Simulation summary

[DFT (PBEsol)] CsAgCdTe2 (I-4m2, no. 119): mean atomic volume = 32.3 Å3/atom
[EAM (force field)] W2CoPt5 (Amm2): compression modulus = 229 GPa
[DFT (r2SCAN)] AgCu2BiF8 (I422, no. 97): largest local magnetic moment (spin contribution) = 0.763 μB
[HSE12s] TiTa5NiPt (Pmm2, no. 25): calculated energy band gap = 0.00 eV
[r2SCAN+SOC] VMoRu (P4/nmm, no. 129), (001) surface plane, 9.2 Å film: work function φ = 3.98 eV
[r2SCAN+rVV10] Nb3Al2C (P4_132, no. 213), Co on the Nb site (Co_{Nb}), 1 in 12: substitution energy E_sub = 2.07 eV
[HISS] YFe2BSi (I4mm, no. 107), (100) surface plane, 3.7 Å film: near-Fermi-level density of states (DOS, window half-width ≈ 0.2 eV) = 0.343 states/eV per atom, largest local magnetic moment (spin contribution) = 2.852 μB
[PET-OMat-S (machine-learned potential)] HfZr2Zn3 (P4/mmm, no. 123), (110) surface plane, 9.3 Å film: surface energy γ = 1.57 J m-2
[PET-MAD-S 1.6 (machine-learned potential)] Pd4Cu5 (Immm, no. 71): mean atomic volume = 13.1 Å3/atom
[DFT (r2SCAN)] Ti2PdGe2 (P4/mbm, no. 127): C33 = 198.6 GPa, C44 = 100.5 GPa, Hill-averaged Poisson ratio = 0.275, v_L (polycrystal) = 5.910 km s⁻¹, aggregate shear-wave velocity V_S = 3.292 km s⁻¹, elastic-constant Debye temperature T_D = 435.8 K
[rVV10] Ge2SnF8 (C2/m, no. 12), free-standing 2D crystal, 2 layers: electron effective mass = 0.93 m0
[DD-r2SCANH] Rb2CrF5 (P4/mmm, no. 123), neutral missing Cr atom (v_{Cr}), 32-atom cell (remark: doubtful): calculated largest energy gap near the Fermi level = 3.448 eV
[hybrid DFT (HSE06)] TaRuO4 (I4_1md, no. 109), (110) surface plane, 9.6 Å film: largest local magnetic moment (spin contribution) = 0.701 μB
[BEEF-vdW] ordered In0.5Al0.5Se (Cc, no. 9), (010) surface plane, 8.7 Å film: ionization energy = 5.46 eV
[PBEsol+DMFT] B20 NiSi (P213): maximum long-time d-shell magnetic moment in the paramagnetic phase = 0.042 μB, largest instantaneous d-shell magnetic moment = 0.963 μB, ratio of the quasiparticle effective mass to the band mass = 1.115
[DFT (r2SCAN)] ordered Zr0.25Ti0.75Fe (P4/mmm, no. 123), neutral Ti antisite on the Zr site (Ti_{Zr}), 32-atom cell, from the pure elements: E_f = -0.72 eV
[DFT (r2SCAN)] ordered Hf1.5Zr0.5Al (P-3m1, no. 164): aggregate shear-wave velocity V_S = 2.622 km s⁻¹, elastic-constant Debye temperature T_D = 320.1 K
[hybrid DFT (HSE06)] Mg2InVO6 (R3), neutral V vacancy, 40-atom cell: calculated largest energy gap near the Fermi level = 1.155 eV, calculated energy gap between occupied and unoccupied states = 1.152 eV, total magnetic moment per cell = 5 μB, largest local magnetic moment (spin contribution) = 0.705 μB
[DFT (PBEsol)] PdNi5 (P-3m1, no. 164), (10-10) surface plane, 8.8 Å film: magnetic moment per atom = 0.62 Bohr magnetons per atom
[HISS] RbCuCl3 (I4/mmm, no. 139), (100) surface plane, 13.6 Å film: CBM depth below vacuum = 6.50 eV
[DFT (r2SCAN)] InGa6P7 (R3m, no. 160), neutral In antisite on the P site (In_{P}) (site 4 of 7), 42-atom cell: mean outward relaxation of the nearest neighbours around the defect = 0.197 angstrom, largest atomic shift in the host crystal = 0.223 angstrom
[r2SCAN+D3(BJ)-ATM] CaMg2Cu2 (I4/mmm), (100) surface, 8.3 Å film: surface energy γ = 1.03 J m-2
[DFT (PBEsol)] cubic NbC, Ru on the Nb site (Ru_{Nb}), 1 in 16: near-Fermi-level density of states (DOS, window half-width ≈ 0.4 eV) = 0.409 states/eV per atom
[hybrid DFT (HSE06)] In2Ga3P2Sb3 (Cm, no. 8): calculated largest energy gap near the Fermi level = 0.588 eV, calculated energy gap between occupied and unoccupied states = 0.588 eV
[r2SCAN+SOC] PtAg (P4/nmm, no. 129), (110) surface plane, 3.9 Å film: work function φ = 5.04 eV
[PET-MAD-S 1.6 (machine-learned potential)] CaLa2SnN (P4/mmm, no. 123), neutral missing La atom (v_{La}), 30-atom cell, from the pure elements: E_f = 1.03 eV
[DFT (PBEsol)] YRuSi (Pnma), (010) surface, 4.3 Å film: work function φ = 3.35 eV
[hybrid DFT (HSE06)] SiO2 (I41/amd): calculated largest energy gap near the Fermi level = 7.444 eV, calculated energy gap between occupied and unoccupied states = 7.444 eV; vs experimental value: SiO2 (hexagonal, P3121): band gap 8.9 eV (direct)
[DFT (r2SCAN)] Hf2Ta3VC6 (C2/m, no. 12), (100) surface plane, 9.4 Å film: surface energy γ = 3.68 J m-2
[DFT (r2SCAN)] Y4NiPd15P8 (C2, no. 5): near-Fermi-level density of states (DOS, window half-width ≈ 0.4 eV) = 0.379 states/eV per atom
[LAK] TiN, Sc on the Ti site (Sc_{Ti}), 12.5% Sc: near-Fermi-level density of states (DOS, window half-width ≈ 0.4 eV) = 0.405 states/eV per atom
[B3LYP] LiGdS2 (R-3m, no. 166): magnetic moment per atom = 1.75 Bohr magnetons per atom